Simulation summary

Compound & System & Theory & Remark & Log10 of the rate constant of desorption of the gaseous product in s⁻¹ (250 °C) & Log10 of the forward rate per site in s⁻¹, ignoring the reverse reaction (250 °C) \\
\hline
a-SiO2 slab with 4.1 surface OH per nm² & reaction O-H* + Ru(EtCp)2 → O-Ru(EtCp)* + EtCpH (Ru(EtCp)2 = bis(ethylcyclopentadienyl)ruthenium) at a full inhibitor layer of trimethoxy(phenyl)silane (bound by SiPh(OMe)3 + H* → SiC8H11O2* + CH4O; 2.1 per nm²), less one molecule per cell,, 1.45 nm² cell, gas at 10 Pa & transition-state theory on r2SCAN+rVV10 & not checked against measurements; one patch of a glass that a learned potential made; the reference layer relaxed to a lower form; the slab has a lower form; with estimated vibrations & -0.5 & -11.3 \\